{"compound": "monoclinic ordered MoS0.5TeSe0.5", "space_group": "Pm", "method": "r2SCAN-L", "remark": "doubtful: it includes the strain energy of another functional's geometry", "ΔH_mix relative to Mo2STe3 (Pm) and Mo2SSe3 (Pm) [meV atom⁻¹]": -33.53}